{"formula": "titanium disilicide", "sg": "Fddd, orthorhombic", "case": "S interstitial, host Si forced off its site and replaced there by S, exposed to 1 bar H2S + 1 bar H2, compound formation suppressed", "xc": "RPBE on rescaled r2SCAN geometries", "remark": "not checked against measurements", "log₁₀ solubility of S (S/host atomic ratio) at 100 °C": -39.9, "log₁₀ solubility of S (S/host atomic ratio) at 400 °C": -23.2, "log₁₀ solubility of S (S/host atomic ratio) at 800 °C": -15.4}
{"formula": "titanium monoaluminide", "sg": "P4/mmm, tetragonal", "case": "S interstitial, p(S2) = 1 bar, compound formation neglected", "xc": "r²SCAN", "remark": "not checked against measurements; run without spin, though r2SCAN would give the crystal moments", "log₁₀ solubility of S (S/host atomic ratio) at 100 °C": -3.6, "log₁₀ solubility of S (S/host atomic ratio) at 400 °C": -4.5, "log₁₀ solubility of S (S/host atomic ratio) at 800 °C": -4.8}
{"formula": "iridium", "sg": "Fm-3m, cubic", "case": "S interstitial, p(H2S) = p(H2) = 1 bar, assuming no compound formation", "xc": "r²SCAN", "remark": "not checked against measurements; the small cell strains the interstitial, raising its energy", "log₁₀ solubility of S (S/host atomic ratio) at 100 °C": -74.0, "log₁₀ solubility of S (S/host atomic ratio) at 400 °C": -42.4, "log₁₀ solubility of S (S/host atomic ratio) at 800 °C": -27.6}
{"formula": "molybdenum", "sg": "Im-3m, cubic", "case": "bound vacancy–sulfur pair, vacancies in thermal equilibrium, H2S and H2 partial pressures of 1 bar each, neglecting compound formation", "xc": "r²SCAN", "remark": "not checked against measurements", "log₁₀ solubility of S (S/host atomic ratio) at 100 °C": -22.2, "log₁₀ solubility of S (S/host atomic ratio) at 400 °C": -12.7, "log₁₀ solubility of S (S/host atomic ratio) at 800 °C": -8.2}
{"formula": "elemental rhodium", "sg": "Fm-3m, cubic", "case": "S interstitial, p(H2S) = p(H2) = 1 bar, assuming no compound formation", "xc": "PBEsol on rescaled r2SCAN geometries", "remark": "not checked against measurements", "log₁₀ solubility of S (S/host atomic ratio) at 100 °C": -32.0, "log₁₀ solubility of S (S/host atomic ratio) at 400 °C": -19.1, "log₁₀ solubility of S (S/host atomic ratio) at 800 °C": -13.0}
{"formula": "W", "sg": "Im-3m", "case": "interstitial S, under 1 bar of S2, if no compound forms", "xc": "r2SCAN+rVV10 on rescaled r2SCAN geometries", "remark": "not checked against measurements", "log₁₀ solubility of S (S/host atomic ratio) at 100 °C": -78.3, "log₁₀ solubility of S (S/host atomic ratio) at 400 °C": -45.6, "log₁₀ solubility of S (S/host atomic ratio) at 800 °C": -30.3}
{"formula": "palladium", "sg": "Fm-3m, cubic", "case": "S interstitial, p(S2) = 1 bar, compound formation neglected", "xc": "r2SCAN+rVV10 on rescaled r2SCAN geometries", "remark": "not checked against measurements; run without spin, though r2SCAN would give the crystal moments", "log₁₀ solubility of S (S/host atomic ratio) at 800 °C": -2.6}
{"formula": "ruthenium monosilicide", "sg": "Pm-3m, cubic", "case": "S interstitial, p(H2S) = p(H2) = 1 bar, assuming no compound formation", "xc": "r2SCAN+rVV10 on rescaled r2SCAN geometries", "remark": "not checked against measurements; the small cell strains the interstitial, raising its energy", "log₁₀ solubility of S (S/host atomic ratio) at 100 °C": -94.1, "log₁₀ solubility of S (S/host atomic ratio) at 400 °C": -53.1, "log₁₀ solubility of S (S/host atomic ratio) at 800 °C": -34.0}
{"formula": "copper", "sg": "Fm-3m, cubic", "case": "S interstitial, p(H2S) = p(H2) = 1 bar, assuming no compound formation", "xc": "PBEsol on rescaled r2SCAN geometries", "remark": "not checked against measurements", "log₁₀ solubility of S (S/host atomic ratio) at 100 °C": -40.8, "log₁₀ solubility of S (S/host atomic ratio) at 400 °C": -23.7, "log₁₀ solubility of S (S/host atomic ratio) at 800 °C": -15.7}
{"formula": "copper dialuminide", "sg": "I4/mcm, tetragonal", "case": "S interstitial, p(S2) = 1 bar, compound formation neglected", "xc": "r2SCAN+rVV10 on rescaled r2SCAN geometries", "remark": "not checked against measurements", "log₁₀ solubility of S (S/host atomic ratio) at 400 °C": -3.1, "log₁₀ solubility of S (S/host atomic ratio) at 800 °C": -3.9}